compound; space group; case; theory; remark; result; lab value
HfZrTi2O8; P422; -; DFT-r2SCAN; -; "cell length a 5.069 Å; lattice parameter c 4.876 Å; density 6.539 g/cm3; mean nearest-neighbour (NN) spacing 1.922 Å; average bond length from Ti to its 4 closest atoms 1.868 Å"; -
monoclinic Zr4CN3; C2/m; neutral antisite C on the N sublattice (site 2 of 2), supercell of 32 atoms; DFT-r2SCAN; -; "average outward breathing displacement of the defect's nearest neighbours -0.001 Å; largest displacement magnitude among host-lattice atoms 0.031 Å"; -
(001)-oriented orthorhombic PdAg2 surface; Immm; d_slab = 17.3 Å; revPBE; -; density of states at the Fermi level 0.275 states/eV per atom; -
(100)-oriented tetragonal ThRh2Si2 surface; I4/mmm; d_slab = 6.1 Å; DFT-r2SCAN; -; theoretical band gap 0.00 eV; -
MgTa2O6; P42/mnm; (001) surface, 4.6 Å film; DFT-PBE; -; E_vac − E_VBM 7.51 eV; -
(010)-oriented orthorhombic ZrTiSi2 surface; Pmn21; d_slab = 20.3 Å; DFT-r2SCAN; -; E_vac − EF 2.53 eV; -
(11-20)-oriented trigonal Si3Ge2Sn surface; P3m1; 6.0 Å thick hydrogen-passivated film; PET-OMat-S (machine-learned potential); -; E_surf with the bulk solid and H2 molecules as reference states 0.079 J m-2; -
FeB-type TiSi; -; neutral Si vacancy defect, supercell size: 32 atoms, chemical potential limit: Ti-rich; DFT-PBE; -; formation enthalpy 1.20 eV; -
CaAl2Si2-type BaCd2As2; -; Al at the Cd position, 8.33% Al substitution; DFT-PBE; doubtful; "net μ_spin per cell 0.406 μ_B; maximum spin magnetic moment on a single atom 0.018 μ_B"; -
orthorhombic CoNi2S4; Fddd; -; RPBE; -; near-Fermi-level density of states (DOS, window half-width ≈ 0.4 eV) 0.511 states/eV per atom; -
orthorhombic PdPt2Ni; Pmmm; -; DFT-PBEsol; doubtful: it includes the strain energy of another functional's geometry; ΔHf -0.01 eV/atom; -
Tl5InI6; -; 2D form; DFT-PBEsol; -; theoretical band gap 2.30 eV; -
Mo; Im-3m; -; DFT-PBE; -; "near-Fermi-level density of states (DOS, window half-width ≈ 0.4 eV) 0.674 states/eV per atom; Hill shear modulus 112.5 GPa; modulus of elasticity (Hill average) 294.9 GPa; elastic stiffness constant C11 457.8 GPa; elastic stiffness constant C12 161.6 GPa; elastic stiffness constant C44 93.44 GPa"; shear modulus = 122.9 GPa, Young's modulus = 324 GPa (bcc), C11 = 450 GPa (bcc), C12 = 176 GPa (bcc, single crystal, 298 K), C44 = 110 GPa (single crystal, 293 K, ultrasonic)
tetragonal Ba3SrAl2Nb2O12; I4mm; -; DFT-r2SCAN; -; atomic volume 12.7 Å³ per atom; -
rhombohedral GaAlSb2; R3m; neutral Sb vacancy defect (next to 3 Al and 1 Ga), supercell of 28 atoms; PBE+D3(BJ); doubtful; "net μ_spin per cell 0.500 μ_B; maximum spin magnetic moment on a single atom 0.168 μ_B"; -
cubic Ge3N4; I-43d; neutral N vacancy defect, supercell of 28 atoms; DFT-PBEsol; -; "average outward breathing displacement of the defect's nearest neighbours -0.093 Å; largest displacement magnitude among host-lattice atoms 0.126 Å"; -